{"compound": "TiAl2", "space_group": "Fm-3m", "method": "DFT-PBE", "density ρ [g/cm3]": 2.829, "nearest-neighbor distance averaged over all atoms [angstrom]": 2.688, "lattice parameter along the a axis [angstrom]": 6.207, "avg. NN distance at the Ti site (8 neighbors) [angstrom]": 2.688, "expt.": "TiAl2 (I41/amd): density 3.512 g/cm³ (X-ray density)"}